Simulation summary

At the PET-OMAD-S (machine-learned potential) level, ordered CdI1.5Cl1.5 [C2] (+2% biaxial strain in the (001) plane) (remark: doubtful: it relaxed to a cell whose proportions differ from the given one's by over 8%) shows a volume of 41.3 Å3/atom.

At the PET-OMAD-S (machine-learned potential) level, PbSnSrTe3 [Imm2] shows a volume of 33.8 Å3/atom.